First-principles data

When the (111) face of vacancy-ordered double perovskite cesium hexabromostannate(IV) (d_slab = 12.5 Å) is calculated with PBEsol, the mean distance to the nearest neighbour is 2.871 Å, the distance between the film's outermost nuclei is 9.273 Å and the shortest distance between two atoms is 2.613 Å. We ran PET-MAD-S 1.6 (machine-learned potential) on a neutral C interstitial in W3GeSi5 (Cm) (27-atom cell, from the pure elements) and found that its formation energy is 3.79 eV. When the (10-10) surface of Mg2ZnO3 (P-3m1) (5.2 Å film) is calculated with PBE+D3(BJ), the ionization energy is 5.52 eV. When substitutional Nb on the Hf site (site 1 of 2) in ZrHf₂SSe₅ (#156) (substitution level 1/14) is calculated with BLYP, the net spin moment of the cell is 1 μB and the largest spin moment on one atom is 0.440 μB. When Ag₆Ca₆SbAsP₄ (#174) is calculated with PET-MAD-S 1.6 (machine-learned potential), the formation energy is -0.85 eV/atom. When Sc₂GaInO₆ (#146) is calculated with MACE-MPA-0 (machine-learned potential), the volume is 11.8 Å³/atom. When substitutional As on the Te site (next to 1 Cd and 3 Hg) in HgCd₂Be₂Te₅ (#8) (substitution level 1/15) is calculated with vdW-DF2 (remark: doubtful: the moment doesn't fit the electron count, so bands are partly filled on this k-mesh), the net spin moment of the cell is 0.529 μB and the largest spin moment on one atom is 0.105 μB. We ran PBE on a neutral Zn vacancy defect in ZnCdMgO₃ (#156) (vs. pure elements, 24 atoms/cell) and found that its formation energy is 5.24 eV.